At the RPBE//rev-vdW-DF2 level, the dissociation step Si2H6(ad) → 2 SiH3(ad) on Rh(211) initially covered with 1.7 × 10¹⁴ acac per cm² (1.78 nm² cell, acac: acetylacetonate) (remark: not checked against measurements; it may split as it lands; an adsorbed state may be short-lived) shows a ΔrE for separately adsorbed species of -2.64 eV. At the r²SCAN+rVV10 level, the reaction CH(CH3)2* → H* + C3H6(g) (β-hydride elimination; the group's β H atom goes to a surface Ge atom that is two bonds from its site) at the two atoms of one dimer (Ge-CH(CH3)2 and Ge-H) on (001)-(2×1) surface of Ge, clean away from the reaction site (2.56 nm² slab cell) (remark: not checked against measurements) shows an energy of reaction to the separated products of 1.91 eV, an energy change of reaction up to the adsorbed products of 1.04 eV and a ΔE_des of the gaseous product of 0.87 eV. According to r²SCAN+rVV10, the etch step H(g) → H (on the site's neighbour Si), with the surface's Si-Si parted (the first reaction of H• near the Si-Si back bond of (*Si)2(*SiH)SiH; biaxially strained by +2%) on hydrogen-passivated Si(100)-2×1 surface with one hydrogen atom on each dimer atom (periodic slab with a lateral area of 1.23 nm²) (remark: not checked against measurements) has a relative energy of the product (separated reactants = 0) of -1.05 eV. At the r²SCAN+rVV10//rev-vdW-DF2 level, the surface reaction SiH3SiHSiH2_ads → SiH3SiH_ads + SiH2_ads at the Co/Si-terminated (110) surface of CoSi2 (remark: not checked against measurements) shows a ΔrE for separately adsorbed species of -0.91 eV. According to rev-vdW-DF2, CF3C(O)O(a) → CF2C(O)O(a) + F(a) on the Ir(111) surface with a preadsorbed oxygen density of 5.8 atoms/nm² (simulation cell of 1.03 nm² in the surface plane) (remark: not checked against measurements) has a ΔrE for separately adsorbed species of 0.65 eV. At the optB88-vdW//rev-vdW-DF2 level, CH2C(O)CHCC* → CH2CCHCC* + O* on the Al-terminated NiAl(100) surface (remark: not checked against measurements) shows a ΔrE for separately adsorbed species of -0.31 eV. According to rev-vdW-DF2, CH2CHCC(a) → CHCHCC(a) + H(a) on RuAl(110)-Al/Ru (remark: not checked against measurements) has a ΔrE for separately adsorbed species of -0.31 eV. At the rev-vdW-DF2 level, Al(N(CH3)2)3(ads) + ZrI4(ads) → Al(N(CH3)2)3I(ads) + ZrI3(ads) on Al-terminated D0₂₃-ZrAl3(110) (remark: this method puts whole depositions too far uphill) shows a ΔrE for separately adsorbed species of 0.77 eV. According to optB88-vdW//rev-vdW-DF2, the reaction SiCH3* → CH3* + Si* on Al/Cu-terminated η2-CuAl(001) (axes b < c < a) (remark: not checked against measurements) has a ΔrE for separately adsorbed species of -0.23 eV. At the r²SCAN+rVV10//rev-vdW-DF2 level, the reaction Ru(CH2C(CH)CH2)(CO)3* → Ru(CO)3* + CH2C(CH)CH2* on Ru(0001) precovered with 12.6 O per nm² (simulation cell of 1.59 nm² in the surface plane) (remark: this method puts whole depositions too far uphill) shows a ΔrE for separately adsorbed species of -0.99 eV. According to ωB97M-V//r²SCAN+rVV10, the reaction BH3(g) + Cl* → BH2* + HCl(g) (exchange with a surface group; the two bonds swap partners) at a surface Ge atom next to Ge on Cl-terminated Si(001)-(2×1) (2.36 nm² slab cell) (remark: not checked against measurements) has a reaction energy ΔE, separated reactants → separated products of 0.43 eV. At the r²SCAN+rVV10//rev-vdW-DF2 level, the SiF3CH3* fragmentation step giving CH3* + SiF3* on an Pt(111) slab (remark: not checked against measurements) shows a ΔrE for separately adsorbed species of -1.01 eV.